anatase TiO2 (I41/amd) with W at 3.12% of the Ti positions and a dopant density of 9.1 × 10²⁰ /cm³, neutral dopants arranged periodically, fixed undoped r2SCAN cell, without spin-orbit interaction by TASK on r²SCAN geometries (remark: not checked against measurements) => calculated band gap Eg of the undoped host 2.990 eV
2H-MoS2:I (P63/mmc, [I] = 7.7×10²⁰ cm⁻³, 2.08% of S sites), layered bulk crystal, periodic neutral dopants, pristine r2SCAN+rVV10 cell, no SOC by HSE06 on r²SCAN+rVV10 geometries (remark: not checked against measurements) => calculated band gap Eg of the undoped host 1.489 eV
heavily phosphorus-doped ZnTe (F-43m, 1.1×10²¹ dopant atoms/cm³ on 6.25% of the tellurium sites), ordered doping with neutral centers, lattice parameters constrained to undoped r2SCAN+rVV10 values, excluding spin-orbit coupling by LAK on r²SCAN geometries (remark: not checked against measurements) => calculated band gap Eg of the undoped host 2.134 eV
2H-MoS2:Re (P63/mmc, [Re] = 5.8×10²⁰ cm⁻³, 3.12% of Mo sites), layered bulk crystal, periodic neutral dopants, pristine r2SCAN+rVV10 cell, no SOC by r²SCAN on r²SCAN+rVV10 geometries (remark: not checked against measurements) => calculated band gap Eg of the undoped host 1.030 eV
InSb (F-43m) with Sn on 1.56% of the In sites (2.3×10²⁰ cm⁻³), periodic array of neutral dopants, at the undoped r2SCAN+rVV10 lattice, no spin-orbit coupling by DFT-r2SCAN (remark: not checked against measurements) => calculated band gap Eg of the undoped host 0.106 eV
2H-MoTe2 (P63/mmc) with Re on 12.5% of the Mo sites (1.6×10²¹ cm⁻³), bulk layered crystal, periodic array of neutral dopants, at the undoped r2SCAN+rVV10 lattice, site symmetry mm2, no spin-orbit coupling by r²SCAN on r²SCAN+rVV10 geometries (remark: not checked against measurements) => calculated band gap Eg of the undoped host 0.878 eV
InGaZnO4 (R3m) with V on 11.1% of the Zn sites (1.4×10²¹ cm⁻³), crystal with Ga and Zn in separate layers, periodic array of neutral dopants, at the undoped r2SCAN lattice, no spin-orbit coupling by HSE06 on r²SCAN geometries (remark: not checked against measurements) => calculated band gap Eg of the undoped host 2.995 eV
Sb-substituted InGaZnO4 (R3m, 25% of the Ga sublattice, 3.1×10²¹ cm⁻³), non-SOC calculation, crystal with distinct Ga and Zn layers, ordered array of charge-neutral dopants, local symmetry Cs, undoped lattice constants from r2SCAN by TASK on r²SCAN geometries (remark: not checked against measurements) => calculated band gap Eg of the undoped host 2.669 eV
CdTe (space group F-43m) doped with 4.5×10²⁰ cm⁻³ Al occupying 3.12% of the Cd sublattice, ordered doping with neutral centers, lattice parameters constrained to undoped r2SCAN+rVV10 values, excluding spin-orbit coupling by LAK on r²SCAN geometries (remark: not checked against measurements) => calculated band gap Eg of the undoped host 1.410 eV
cubic BN (F-43m) with Si on 3.12% of the N sites (2.7×10²¹ cm⁻³), periodic array of neutral dopants, at the undoped r2SCAN lattice, site symmetry 3m, no spin-orbit coupling by LAK on r²SCAN geometries (remark: not checked against measurements) => calculated band gap Eg of the undoped host 5.528 eV
Sn-substituted InAlP2 (P-4m2, 6.25% of In atoms replaced, dopant density 6.8×10²⁰ cm⁻³), non-SOC calculation, ordered alloy host at its undoped r2SCAN lattice constants, periodic neutral impurity array by HSE06 on r²SCAN geometries (remark: not checked against measurements) => calculated band gap Eg of the undoped host 2.267 eV
beta-Ga2O3 (C2/m) containing 1.6×10²¹ tellurium atoms per cubic centimeter in place of 4.17% of its gallium atoms, ordered neutral dopants, site CN = 6 (O neighbors), undoped-host lattice (r2SCAN), site sym. m, w/o SOC by HSE06 on r²SCAN geometries (remark: not checked against measurements) => calculated band gap Eg of the undoped host 4.149 eV